* clean NiSi(010) slab (Miller indices referred to the Pnma cell with b shortest), As atom (in AsH; bonded to H, and to Si and 2 Ni of the surface) of reacted AsH3 (split into AsH (on Ni and Si) and 2 × H (on Si)), coverage 0.89 per nm²: PBEsol ΔSCF on r2SCAN+rVV10 geometries (remark: its lab check passed, but had no case like this; the thin slab distorts; the surface is metastable, as it has a lower form; its calibration, in a metal, may not carry over; other products may be lower) core-level As 3d5/2 binding energy (from the Fermi level, calibrated to one measured line) 41.02 eV